formula, space group, system, theory, remark, result
"alpha-cristobalite SiO₂ (101) surface, single silanol coverage 4.9 /nm²", -, "reaction O-HfCl3* + OH → O-HfCl2(OH)* + Cl (ligand's substitution by a radical; following O-H* + HfCl4 → O-HfCl3* + HCl; the grafted Hf is bonded to one O and one OH of the surface), 1.63 nm² slab cell", rev-vdW-DF2//r²SCAN+rVV10, not checked against measurements; a lower path may exist; an electron probably moves on adsorption; the saddle may be that of another motion; the surface has already gained unpaired spins, "barrier height referenced to the adsorbed state 0.65 eV; E_a,overall incl. desorption (largest energy increase from any state to a later one) 1.03 eV"
aqueous cleavage of the Si-O bond of SiH(OSiH3)2-OSiH3 (a cluster model of hydrogen silsesquioxane) by water (helped by H3PO4), -, "3 additional explicit water molecules, 1 M etchant, associative mechanism", ωB97M-V/C-PCM//B3LYP-D4, this method missed its lab check; the change with temperature is unreliable, base-10 logarithm of the per-bond Eyring rate in s⁻¹ at 80 °C and an etchant concentration of 1 mol L⁻¹ -0.8; base-10 logarithm of the per-bond Eyring rate in s⁻¹ at 160 °C and an etchant concentration of 1 mol L⁻¹ -0.3
alpha-aluminum(III) oxide, R3̄c, "C_Al–Oᵢ complex, charge +2, spin 1/2, about C1 symmetry, nucleus: Al with 6 O at 1.82 to 2.00 Å, 1.92 Å from the atom with the most spin", r²SCAN on HSE06 geometries, -, Voronoi spin population of the atom -0.006 electrons
gas-phase reaction Sc(acac)3 → Sc(CH3C(O)CHCO)(acac)2 + CH3, -, acac: acetylacetonate, optB88-vdW//PBE0-D3(BJ), not checked against measurements, "heat of reaction, ΔH, at 298 K 366.2 kJ mol⁻¹"